With PBE, we obtain for ordered Cs2Hf0.5Zr0.5I3.5Br2.5 (P1, No. 1) (remark: doubtful: it includes the strain energy of another functional's geometry) a formation energy referenced to the R-3m phases of Cs4HfZrI12 and Cs4HfZrBr12 of 6.984 meV/atom.